{"compound": "vacancy-ordered double perovskite HfCs2Cl6 (111)", "system": "film 11.9 angstroms in thickness", "method": "r²SCAN", "EA [eV]": 2.43}